Simulation summary

## alpha-aluminium oxide, substitutional technetium on the aluminum site (Tc_Al), charge +1, spin 3/2, about C3 symmetry, nucleus: Tc with 6 O at 1.96 to 2.00 Å, part of the defect and with the most spin
PBEsol on HSE06 geometries results
remark: transition-metal guests' couplings missed their lab check; the orbital term is left out, and may be large
⁹⁹Tc Fermi contact coupling: -235 MHz
⁹⁹Tc dipolar hyperfine constant b (A∥ = a + 2b): 1.87 MHz

## zinc oxide ZnO, Tc incorporated on the Zn sublattice, charge +1, spin 2, about Cs symmetry, nucleus: Tc with 5 O at 2.05 to 2.19 Å, part of the defect and with the most spin
DD-PBE0 on HSE06 geometries results
remark: transition-metal guests' couplings missed their lab check; the orbital term is left out, and may be large
⁹⁹Tc Fermi contact coupling: -290 MHz
⁹⁹Tc dipolar hyperfine constant b (A∥ = a + 2b): -31.7 MHz